First-principles data

r2SCAN predicts that neutral antisite tin on the silicon sublattice (site 9 of 10) in SnGe3Si10 (R3m) (42 atoms/cell) has an electronic density of states near the Fermi level (within about 0.4 eV) of 0.072 states/eV per atom.